r²SCAN predicts that N on O's site in cubic Sc2O3 (space group Ia-3) (charge -1) has a Bader charge of Sc (one atom 2.0 Å from the defect's centre) of 2.02 e, a Bader charge of Sc (mean over 3 atoms 2.1 Å from the defect's centre) of 2.02 e, a Bader charge of O (mean over 4 atoms 2.8 Å from the defect's centre) of -1.38 e, a Bader charge of O (one atom 2.9 Å from the defect's centre) of -1.38 e, a Bader charge of O (mean over 2 atoms 3.2 Å from the defect's centre) of -1.38 e and a Bader charge of O (mean over 2 atoms 3.3 Å from the defect's centre) of -1.38 e.
r²SCAN (VASP) gives Ga-site Sc at the (111) ISF in gallium phosphide (GaP) (space group F-43m) (charge state 0) a Bader charge of Sc (on the site nearest the fault plane) of 1.7 e, a shortest Sc-P distance (on the site nearest the fault plane) of 2.520 Å, a displacement of Sc off its site (on the site nearest the fault plane) of 0.05 Å, a Bader charge of Sc (far from the fault) of 1.7 e, a shortest Sc-P distance (far from the fault) of 2.515 Å and a displacement of Sc off its site (far from the fault) of 0.01 Å.
r²SCAN (VASP) gives Sc on Ga's site at the antiphase boundary on (110) in GaAs (space group F-43m) (after sliding sideways from the ideal structure, charge 0) a Bader charge of Sc (on the site nearest the fault plane) of 1.6 e, a shortest Sc-As distance (on the site nearest the fault plane) of 2.583 Å, a displacement of Sc off its site (on the site nearest the fault plane) of 0.24 Å, a Bader charge of Sc (far from the fault) of 1.6 e, a shortest Sc-As distance (far from the fault) of 2.591 Å and a displacement of Sc off its site (far from the fault) of 0.00 Å.
r²SCAN predicts that scandium replacing zinc at the prismatic stacking fault on the (11-20) plane in zinc oxide (ZnO) (space group P6_3mc) (fault vector 1/2[1-101], defect charge q = +1) has a Bader charge of Sc (on the site nearest the fault plane) of 2.03 e, a distance from Sc to its nearest atom (on the site nearest the fault plane) of 1.983 Å, a Bader charge of Sc (far from the fault) of 2.03 e and a distance from Sc to its nearest atom (far from the fault) of 1.987 Å.
r²SCAN gives Sc on Ru's site at the coherent twin boundary on (10-11) in Ru (space group P63/mmc) a Bader charge of Sc (on the tighter site in the fault plane) of 1.46 e, a distance from Sc to its nearest atom (on the tighter site in the fault plane) of 2.586 Å, a Bader charge of Sc (far from the fault) of 1.50 e, a distance from Sc to its nearest atom (far from the fault) of 2.702 Å and a relaxation volume (far from the fault) of 5.0 Å³.
r²SCAN gives Sc substituting for In at the (111) coherent twin boundary in indium arsenide (InAs) (space group F-43m) (rotational twin, charge state 0) a Bader charge of Sc (on the site nearest the fault plane) of 1.69 e, a distance from Sc to its nearest atom (on the site nearest the fault plane) of 2.63 Å, a Bader charge of Sc (far from the fault) of 1.69 e, a distance from Sc to its nearest atom (far from the fault) of 2.633 Å and a relaxation volume (far from the fault) of 0.1 Å³.
r²SCAN+rVV10 predicts that single scandium atom on free-standing graphene with a triple vacancy (at its adsorption site) has a Bader charge of Sc of 1.77 e and a shortest Sc-C distance of 2.10 Å.
r²SCAN on r²SCAN+rVV10 geometries gives a Sc atom (bonded to 15 C) of gaseous tris(cyclopentadienyl)scandium (ScCp3) (in the isolated-molecule limit) a Bader charge of Sc (ground state) of 1.79 e and a Bader charge of Sc (with the core hole, counting its charge) of 1.62 e.
r²SCAN predicts that decohesion at a (10-10) layer of scandium atoms substituting for aluminum in aluminum nitride (AlN) (space group P6_3mc) (wurtzite, 1.62 Sc atoms/nm² (1 per 4 primitive surface cells), charge-neutral supercell, cleavage across an interlayer spacing of 1.79 Å, both faces terminated by Al and N, Sc in the bulk before cleavage) has a Bader charge of Sc of 1.87 e, a shortest Sc-N distance of 2.04 Å and an expansion normal to the sheet of 0.07 Å.
r²SCAN gives Mo-site Sc at the energy barrier top for 1/2[11-1] shear on (112) in molybdenum (Mo) (space group Im-3m) a Bader charge of Sc (on the site nearest the fault plane) of 1.37 e, a distance from Sc to its nearest atom (on the site nearest the fault plane) of 2.774 Å, a Bader charge of Sc (far from the fault) of 1.36 e, a distance from Sc to its nearest atom (far from the fault) of 2.777 Å and a relaxation volume (far from the fault) of 3.0 Å³.
r²SCAN+rVV10 predicts that one Sc atom on a defect-free, freestanding hexagonal SiO2 bilayer (at its adsorption site) has a Bader charge of Sc of 0.76 e, a Hirshfeld moment of Sc of 1.27 μB, a net spin moment of 1 μB, a shortest Sc-O distance of 2.48 Å and a shortest Sc-Si distance of 3.17 Å.
r²SCAN gives Sc substituting for In at the I1 intrinsic stacking fault on (0001) in indium nitride (InN) (space group P6_3mc) (charge state 0) a Bader charge of Sc (on the site nearest the fault plane) of 1.92 e, a distance from Sc to its nearest atom (on the site nearest the fault plane) of 2.106 Å, a Bader charge of Sc (far from the fault) of 1.92 e, a distance from Sc to its nearest atom (far from the fault) of 2.107 Å and a relaxation volume (far from the fault) of -2.5 Å³.
r²SCAN (VASP) gives scandium occupying the silicon site at a single Shockley fault with (3,1) stacking on the (0001) plane of silicon carbide (SiC) (space group P6_3mc) (4H polytype, Zhdanov symbol read towards the Si-terminated face, charge state q = -1) a Bader charge of Sc (on the site nearest the fault plane) of 1.7 e, a shortest Sc-C distance (on the site nearest the fault plane) of 2.101 Å, a displacement of Sc off its site (on the site nearest the fault plane) of 0.01 Å, a Bader charge of Sc (far from the fault) of 1.7 e, a shortest Sc-C distance (far from the fault) of 2.107 Å and a displacement of Sc off its site (far from the fault) of 0.07 Å.
r²SCAN on r²SCAN+rVV10 geometries gives a Sc atom (bonded to 11 C, and to O of the surface) of intact adsorbed ScCp3 on silanol-terminated SiO2 (α-cristobalite, (101) face) with 4.9 single ≡Si–OH sites per nm² (adsorbate coverage of 0.61 per nm²) (remark: partly dissociated, with a bond stretched by over 18%) a Bader charge of Sc (ground state) of 1.80 e, a Bader charge of Sc (with the core hole, counting its charge) of 1.64 e and an adsorbate's gain of Bader electrons with the core hole (which overstates the charge transfer) of 0.09.
r²SCAN+rVV10 gives one Sc atom on free-standing monolayer h-BN with a 21.8° tilt boundary of pentagons and heptagons, with B-B bonds (where it lands from above) a Bader charge of Sc of 0.75 e, a Hirshfeld moment of Sc of 1.88 μB, a net spin moment of 3 μB, a shortest Sc-N distance of 2.38 Å and a shortest Sc-B distance of 2.57 Å.
r²SCAN predicts that Sc_Ti at the (001) stacking fault in titanium disilicide (TiSi2) (space group Fddd) (1/4[110] translation, with b the shortest axis and c the longest) has a Bader charge of Sc (on the site nearest the fault plane) of 1.39 e, a distance from Sc to its nearest atom (on the site nearest the fault plane) of 2.612 Å, a Bader charge of Sc (far from the fault) of 1.38 e, a distance from Sc to its nearest atom (far from the fault) of 2.603 Å and a relaxation volume (far from the fault) of 6.7 Å³.
r²SCAN predicts that an extra Sc atom in amorphous Si3N4 (charge +3, mean over cells' lowest sites) (remark: a learned potential made the glass; the guest binds to a flaw of the glass in some cells) has a Bader charge of Sc of 1.98 e and a net spin moment of 0 μB.
rev-vdW-DF2 predicts that single Sc atom on unsupported 1H-phase TaS2 monolayer with one Ta atom removed (at its adsorption site) has a Bader charge of Sc of 1.67 e, a Hirshfeld moment of Sc of 0.00 μB, a net spin moment of 0 μB, a shortest Sc-S distance of 2.55 Å and a shortest Sc-Ta distance of 3.38 Å.